With r2SCAN+rVV10, we obtain for a freestanding (110)-oriented film of rocksalt MgO (Fm-3m, 10 cation layers thick) (in-plane lattice relaxed, with areas as cut, bare) (remark: not checked against measurements) a lower principal in-plane strain from the bulk's lattice (positive if tensile) of -3.03 %, a higher principal in-plane strain from the bulk's lattice (positive if tensile) of 2.64 % and an energy gained by relaxing the in-plane lattice of 26.6 meV per cation.